{"formula": "TiBi", "sg": "P63/mmc, #194", "case": "NiAs-type input structure", "xc": "DFT (r2SCAN)", "N(E) within ~0.2 eV of EF [states/eV per atom]": 0.902, "average Fermi velocity [10⁵ m/s]": 2.336, "ΔE relative to the CsCl-type structure [meV/atom]": -266.9}
{"formula": "MnNi3Co", "sg": "I4mm", "xc": "DFT (r2SCAN)", "N(E) within ~0.2 eV of EF [states/eV per atom]": 0.642, "DOS spin polarization near EF [%]": -55.74, "maximum atom-resolved spin moment [μ_B]": 3.732}
{"formula": "RhSn", "sg": "P213", "case": "at 3 GPa", "xc": "BEEF-vdW", "N(E) within ~0.2 eV of EF [states/eV per atom]": 0.313}
{"formula": "CoGe", "sg": "P6/mmm, #191", "xc": "HSEsol", "N(E) within ~0.2 eV of EF [states/eV per atom]": 0.223}
{"formula": "TiMoS3Se", "sg": "R3m, #160", "xc": "r²SCAN+rVV10", "N(E) within ~0.2 eV of EF [states/eV per atom]": 0.344}
{"formula": "NbSn2S2Se4", "sg": "P3m1, #156", "case": "biaxial ε∥ = +1.2%, (0001) plane", "xc": "MS2", "N(E) within ~0.2 eV of EF [states/eV per atom]": 0.598}
{"formula": "HfGaB4", "sg": "Immm", "xc": "v2-sregTM", "N(E) within ~0.2 eV of EF [states/eV per atom]": 0.188}
{"formula": "CoAg3", "sg": "Pm-3m, #221", "xc": "r²SCAN+SOC", "N(E) within ~0.2 eV of EF [states/eV per atom]": 0.302, "maximum atom-resolved spin moment [μ_B]": 1.993, "maximum absolute site-resolved orbital moment m_orb [μ_B]": 0.075}